When Ru/Co(0001) (single adatom, 3% biaxial compression) is calculated with RPBE, the closest Co separation at the energetically most favourable adsorption site is 2.36 Å, the height h at the preferred adsorption site, above the top atom of the clean surface is 1.87 Å, the Bader charge q in the most favorable site is -0.06 e, the Hirshfeld spin moment (absolute value) of the adsorbed atom at its global-minimum adsorption site is 2.10 Bohr magnetons and the ΔE_hcp-fcc is -0.064 eV.